First-principles data

With PBEsol on HSE06 geometries, we obtain for Cl on O's site next to Mg on Zr's site in monoclinic ZrO2 (P21/c) (charge 0, spin 1/2, on the O site with 3 Zr at a mean 2.09 Å, about C1 symmetry, nucleus: Zr with 7 O at 2.09 to 2.21 Å and 1 Cl at 3.26 Å, 2.14 Å from the atom with the most spin) (remark: this charge is never the stable one; the isotropic part lacks core polarization) an axial hyperfine parameter b of ⁹¹Zr (defined by A∥ = a + 2b) of -0.47 MHz. With PBEsol on HSE06 geometries, we obtain for Hf-site Si neighboring a native O interstitial in HZO (Pc, No. 7) (polar orthorhombic phase, Hf and Zr in alternate (001) planes, charge -1, spin 1/2, about C1 symmetry, nucleus: Zr with 8 O at 2.10 to 2.39 Å, 2.14 Å from the atom with the most spin) (remark: this charge is never the stable one; the isotropic part lacks core polarization) an axial hyperfine parameter b of ⁹¹Zr (defined by A∥ = a + 2b) of -0.40 MHz.